HSE06 predicts that F$_{O}$-Fe$_{Ga}$ in beta-Ga$_2$O$_3$ in C2/m (charge +1, spin 5/2, on the O site with 3 Ga at a mean 1.91 Å and the Ga site with 6 O at a mean 2.00 Å, about C1 symmetry, nucleus: O with 2 Ga at 1.84 to 1.96 Å and 1 Fe at 1.93 Å, 1.93 Å from the atom with the most spin) has an atomic p spin population ρ$_p$ (PAW sphere) of 0.118 electrons.
HSE06 gives La$_{Hf}$-V$_{O}$ in polar orthorhombic HfO$_2$ in Pca2$_1$ (charge 0, spin 1/2, on the O site with 3 Hf at a mean 2.10 Å, about C1 symmetry, nucleus: O with 4 Hf at 2.12 to 2.24 Å, 2.17 Å from the atom with the most spin) (remark: the electron may be partly the host's own) an atomic p spin population ρ$_p$ (PAW sphere) of 0.005 electrons.